A two-dimensional crystal of 2H-VS2 (number of layers: 1) was studied in rev-vdW-DF2, where its work function equals 6.12 eV.